First-principles data

[r²SCAN+rVV10] cesium thioantimonate(V) (space group Pnma): energy separation ΔE to the next valence band = 0.00 eV
[r²SCAN+rVV10] cubic perovskite barium zirconium trisulfide: energy separation ΔE to the next valence band = 0.00 eV